- rhombohedral Sb2Te3 in R-3m, Sc on Sb's site: r2SCAN+rVV10 minimum Sc–Te interatomic distance in charge state 0 2.96 Å, off-center displacement of Sc (charge state 0) 0.19 Å